r2SCAN+rVV10 shifted to the HSE06 gap predicts that K2NaH2IO6·4H2O (P-1) has an onset of direct absorption at 1 per μm of 5.39 eV, a calculated onset above band gap of 0.63 eV, an onset of direct absorption at 10 per μm of 5.89 eV, a direct absorption at 589 nm of 0.00 per μm and an efficiency of an ideal solar cell 0.5 μm thick by direct absorption of 0.0 %.
r²SCAN gives HfZrAu2Ge4 (P4mm) a quadrupole coupling size (Zr) of 1.86 MHz and a highest NQR line (Zr) of 0.559 MHz.
r²SCAN predicts that Pd2SiSnSr (P4/nmm) has a mean Bader basin volume (Sr) of 18.1 Å³, a mean Bader basin volume (Pd) of 22.5 Å³, a mean Bader basin volume (Sn) of 23.7 Å³ and a mean Bader basin volume (Si) of 16.4 Å³.
r²SCAN gives Mg12Sr (I4/mmm) a plasma frequency of 4.41 eV, a rms Fermi velocity of 6.94 ×10⁵ m/s, a resistivity times mean free path of 18.8 ×10⁻¹⁶ Ω m², a lowest plasma frequency of 3.99 eV, a highest plasma frequency of 5.15 eV and a resistivity times mean free path along best axis of 15.1 ×10⁻¹⁶ Ω m².